Computed values

r2SCAN+rVV10 run on La5Ge2Te2 (Cmce) finished: plasma frequency = 1.82 eV, rms Fermi velocity = 2.21 ×10⁵ m/s, resistivity times mean free path = 35.2 ×10⁻¹⁶ Ω m², lowest plasma frequency = 1.64 eV, highest plasma frequency = 2.03 eV, resistivity times mean free path along best axis = 30.2 ×10⁻¹⁶ Ω m²
r2SCAN meta-GGA run on LaRuAl4 (Pmma) finished: mean Bader basin volume (La) = 23.1 Å³, mean Bader basin volume (Ru) = 36.8 Å³, mean Bader basin volume (Al) = 13.9 Å³
r2SCAN+rVV10 shifted to the HSE06 gap run on C16H14CdN2O6 (C2/c) finished: refractive index at long wavelengths = 1.85, electronic permittivity = 3.41, refractive index at 589 nm = 1.92, birefringence at long wavelengths = 0.407, birefringence at 589 nm = 0.499, Abbe number = 14
r2SCAN meta-GGA run on Fe4Al13 (C2/m) finished: log moment slope with log volume = 6.51, hydrostatic bulk modulus = 118 GPa
r2SCAN+U run on Na5CoO2(CO3) (P2) finished: energy of formation = -1.59 eV per atom
r2SCAN+U run on Cs3VF6 (P21/c) finished: volume = 21.2 Å³ per atom
r2SCAN+rVV10 run on PS3F (Pc) finished: distance to the next valence band = 0.00 eV
r2SCAN+SOC run on CsHgScCl6 (P312) finished: valence spin splitting = 14 meV, valence spin splitting coefficient α = 0.12 eV Å, conduction spin splitting = 0.00 meV
r2SCAN+rVV10 run on C10H6CrO5 (P-1) finished: electron mass (at 4° from b) = 10 m_e, electron mass (at 6° from the normal to the bc plane) = 16 m_e
r2SCAN meta-GGA run on ordered Y2PSe0.75S0.25 (R-3m) finished: wavelength (dip in reflectance) = 630 nm, reflectance (dip in reflectance) = 7 %
r2SCAN meta-GGA run on Ce3Pt4 (R-3) finished: states at the Fermi level per eV per atom of its element (Ce 5d) = 0.67, states at the Fermi level per eV per atom of its element (Ce 4f) = 1.91, states at the Fermi level per eV per atom of its element (Pt 5d) = 0.13
r2SCAN meta-GGA run on CaPdZn2 (Cmcm) finished: bulk modulus = 62 GPa
r2SCAN meta-GGA run on TiWCr2 (Fm-3m) finished: states at the Fermi level = 0.87 per eV per atom
r2SCAN meta-GGA run on K3Tl3MnO8 (R-3m) finished: distance to the next valence band of its spin = 0.03 eV
r2SCAN meta-GGA run on double perovskite Eu2HoTaO6 finished: field gradient Vzz (Eu) = -10.6 ×10²¹ V/m², field gradient's asymmetry (Eu) = 0.14, quadrupole coupling size (Eu) = 232 MHz, highest NQR line (Eu) = 69.2 MHz, field gradient Vzz (Ta) = -4.68 ×10²¹ V/m², field gradient's asymmetry (Ta) = 0.79
r2SCAN meta-GGA run on Sc4Cu3Au2 (C2/m) finished: interband ε2 (0.5 eV) = 80, interband ε2 (0.75 eV) = 40, interband ε2 (1 eV) = 30, interband ε2 (1.25 eV) = 21, interband ε2 (1.5 eV) = 17, interband ε2 (2 eV) = 11